DFT results

Calculations on As2TeSeCl2 (space group P-1, #2) with optB88-vdW (remark: doubtful: the cell and its end members may not have kept one structure) yield an alloy formation enthalpy from the C2/m parent compounds AsSeCl and AsTeCl of 4.608 meV/atom.